Compound; Space group; System; experiment; Functional; Remark; Result
tetragonal Sc2FeCuCo4C2; I4/mmm; -; -; SevenNet-l3i5 (machine-learned potential); -; mean atomic volume 11 Å3/atom
trigonal NaFeO6Br; P312; -; -; DFT (r2SCAN); -; "hole conductivity effective mass (directional harmonic mean) 1.446 mₑ; largest on-site spin moment 1.739 μ_B"
hexagonal TiMo2GaC2; P6_3/mmc; at the lattice parameters of TiMo2AlC2; -; DFT (r2SCAN); -; electron-phonon resistivity at 300 K 55 μΩ cm
In2Ga2AsSb3; P3m1; -; -; DFT (PBEsol); without LO-TO splitting; ω_max(Γ) 212 cm^-1
Ge4C; C2/m; -; -; rev-vdW-DF2; doubtful: it includes the strain energy of another functional's geometry; enthalpy of formation 0.4 eV per atom
tetragonal LaMnSi; P4/nmm; at the lattice parameters of LaMnGe; unstrained LaMnSi (PbFCl type, P4/nmm): saturation moment per atom 0.08 μB; TM; -; total magnetic moment per atom 0.6 μB/atom
ScGa2AlN4; Amm2; -; -; DFT (r2SCAN); -; effective mass of electrons 0.26 mₑ
RbAuClF2; C2/m; -; -; DFT (r2SCAN); -; "theoretical density 4.909 g/cm^3; nearest-neighbor distance averaged over all atoms 2.237 Å; unit cell dimension a 9.726 Å; cell parameter along the b axis 6.228 Å; unit-cell parameter c 8.543 Å; conventional unit-cell parameter β 111.5 deg"
NiCu2Sn2; P-6m2; -; -; DFT (r2SCAN); -; near-Fermi-level density of states (DOS, window half-width ≈ 0.2 eV) 0.237 states/eV per atom
tetragonal KGaTe2; I4/mcm; -; -; DFT (PBEsol); -; "elastic stiffness c13 8.34 GPa; elastic stiffness c33 60.14 GPa; elastic stiffness c44 10.86 GPa; Poisson's ratio from the Hill-averaged bulk and shear moduli 0.245; longitudinal sound velocity vl (polycrystalline) 2.779 km/s; S-wave velocity of the polycrystalline material 1.614 km/s"
tetragonal KRb4CuO2Se; P4/mmm; -; -; hybrid DFT (HSE06); -; computed minimum direct band gap 2.265 eV
MgCd2SeTe2; Cm; at 2 GPa; -; r2SCAN-L; -; mean atomic volume 31 Å3/atom
monoclinic In6P4SbAs; Cm; +1.5% biaxial strain parallel to (010); -; hybrid DFT (HSE06); -; computed E_gap 0.2 eV
orthorhombic V2Zn5Fe; C222; at the lattice parameters of V2AlZn5; -; DFT (r2SCAN); -; total magnetic moment per atom 1.0 μB/atom
orthorhombic WP2; Cmc2_1; -; -; DFT (PBEsol); -; lowest optical phonon frequency at Γ (imaginary shown as negative) 163.9 cm^-1
trigonal WV2SiC4; P3m1; -; -; PET-OMAD-S (machine-learned potential); -; bulk modulus K 219 GPa